Computed values

1. monoclinic Cu<sub>2</sub>ZnIn<sub>2</sub>Se<sub>3</sub>S<sub>2</sub> (space group Cm): DFT (r2SCAN) average volume per atom 22.8 Å³/atom
2. Rb2LiIrBr6 (space group P-3m1), +2.4% biaxial strain in the (11-20) plane: DFT (PBEsol) (remark: without LO-TO splitting) top zone-centre optical mode 259 1/cm
3. orthorhombic Rb<sub>2</sub>Na<sub>2</sub>TiTe<sub>4</sub> (space group C222): DFT (r2SCAN) average volume per atom 41.5 Å³/atom
4. ScAgS2 (space group P-421m): DFT (PBEsol) average volume per atom 18.5 Å³/atom
5. orthorhombic ordered Sn<sub>0.5</sub>Ge<sub>0.5</sub>Se<sub>0.5</sub>Te<sub>0.5</sub> (space group Pmn2<sub>1</sub>): rVV10 lattice constant a 4.253 Å, unit cell dimension b 11.96 Å, c 4.614 Å, mass density 5.634 g/cm^3, average nearest-neighbor distance 2.800 Å
6. NiGe2 (space group Pnnm): hybrid DFT (HSE06) near-Fermi-level density of states (DOS, window half-width ≈ 0.2 eV) 0.273 states/eV per atom
7. tetragonal CuAl<sub>2</sub>AsS<sub>2</sub> (space group I-4m2): DFT (PBEsol) (remark: doubtful) ε<sub>s</sub> 10.0
8. Al2STe2 (space group I41md): DFT (PBEsol) directionally averaged hole effective mass (harmonic mean) 0.330 m_0
9. Mg5SSe4 (space group Immm): DFT (PBEsol) (remark: doubtful) CBM effective mass 0.29 m_0
10. tetragonal Bi<sub>2</sub>O<sub>2</sub>Te (space group I4/mmm), under biaxial strain of -1.6% in the (110) plane: hybrid DFT (HSE06) computed minimum direct energy gap 1.656 eV, strain energy 5.397 meV/atom, mean in-plane stress σ<sub>∥</sub> (positive = tensile) -2.785 GPa
11. hexagonal RbAcS<sub>2</sub> (space group P6<sub>3</sub>/mmc): optB86b-vdW CBM effective mass 0.63 m_0
12. Li2TaNbO4 (space group P-6m2), 1 + 1 superlattice: DFT (PBEsol) average volume per atom 9.4 Å³/atom
13. orthorhombic ZrMo<sub>2</sub>CN<sub>2</sub> (space group Imm2): r2SCAN+rVV10 computed VBM–CBM gap 0.00 eV
14. Rb2Sb2STe2Se (space group P1): r2SCAN+D3(BJ) (remark: doubtful) directionally averaged hole effective mass (harmonic mean) 1.290 m_0
15. MgZn3Se3Te (space group Amm2): DFT (PBEsol) (remark: doubtful) average high-frequency dielectric constant 7.099, zero-frequency electronic refractive index (directional average) 2.664
16. TiMo2Sn (space group Ama2): DFT (PBEsol) formation energy -0.22 eV/atom
17. Ba2LaTaO6 (space group R-3), +1.6% uniaxial strain along [1-100]: DFT (PBEsol) (remark: without LO-TO splitting) top zone-centre optical mode 766 1/cm
18. orthorhombic ScAuTe<sub>3</sub> (space group Cmc2<sub>1</sub>): r2SCAN+D3(BJ) frequency of the lowest Γ-point optical mode (negative values denote imaginary frequencies) 28.86 1/cm
19. cubic ZrMn<sub>4</sub>Cu (space group F-43m): PBEsol+DMFT maximum long-time d-shell magnetic moment in the paramagnetic phase 0.766 μ_B, largest instantaneous d-shell moment m<sub>inst</sub> 2.189 μ_B, mass enhancement factor 1.861
20. hexagonal MnTe (space group P6<sub>3</sub>/mmc): hybrid DFT (HSE06) (remark: not the ground state) magnetic moment per atom 2.28 μ_B/atom
21. tetragonal AuBiOSe (space group P4/nmm), cell parameters taken from AgBiOSe: r2SCAN+D3(BJ) (remark: without LO-TO splitting) top zone-centre optical mode 401 1/cm
22. titanite-type CaGe2O5 (space group C2/c): r2SCANh computed VBM–CBM gap 4.39 eV
23. orthorhombic ordered CsCuClI<sub>0.5</sub>Br<sub>0.5</sub> (space group Amm2), uniaxial strain ε = +3% along [001]: DFT (r2SCAN) frequency of the lowest Γ-point optical mode (negative values denote imaginary frequencies) 36.09 1/cm
24. rock-salt ThN (space group Fm-3m): TASK near-Fermi-level density of states (DOS, window half-width ≈ 0.2 eV) 0.457 states/eV per atom, average v<sub>F</sub> 7.570 10⁵ m/s